Calculated properties

We ran r2SCAN meta-GGA on TaSi2 (Pnma, No. 62) and found that its electronic density of states near the Fermi level (within about 0.4 eV) is 0.374 states/eV per atom. When Y2Co3Ru3Ni4 (P6/mmm, No. 191) (1/1 SL) is calculated with MS-B86bl, the magnetic moment per atom is 0.49 μB/atom. When Mg2Ag2AsP (P4mm, No. 99) (1/1 SL) is calculated with PET-OMAD-S (machine-learned potential), the isotropic shear modulus μ (Hill approximation) is 29.68 GPa, the E_VRH is 78.83 GPa, the maximum phonon frequency at Γ (simulation cell) is 288.0 cm-1, the isotropic Poisson ratio (VRH) is 0.328, the aggregate compressional wave velocity V_P is 4.508 km s⁻¹ and the transverse sound velocity v_t of the polycrystalline aggregate is 2.280 km s⁻¹. We ran SevenNet-l3i5 (machine-learned potential) on YLuCr2O8 (Pmma, No. 51) (2/2 SL) and found that its bulk modulus is 131 GPa.